DFT results

r2SCAN predicts that ordered ZrW<sub>0.75</sub>Mo<sub>1.25</sub> [P-6m2, No. 187] has a net spin moment of 0.00 μB per atom.